First-principles data

crystal  case  theory  remark  E_onset (O K-edge, σ = 0.25 Mb) [eV]  intensity-weighted mean energy of the O K-edge absorption (528–548 eV) [eV]  energy of the 1st of 2 peaks in the oxygen K-edge X-ray absorption spectrum [eV]  position of the 2nd of 2 oxygen K-edge absorption peaks [eV]
a-InGaZnO4 at a low density of 5.53 g/cm³  O atom (neighbours Zn at 1.88 Å (which has 2 O), Zn at 1.89 Å (4 O), In at 2.14 Å (5 O); 3.3 Å from the defect) at an O vacancy (charge 0; the missing O was bonded to 2 In, 1 Ga and 1 Zn; nearest metals Zn at 1.5 Å, Ga at 1.6 Å, In at 2.3 Å, In at 2.6 Å and Zn at 3.8 Å), broadened by 1 eV, energy scale aligned to the experimental peak of ZnO  r²SCAN with half a core hole  such values missed their lab check; a learned potential made the glass  531.29  538.78  533.1  544.2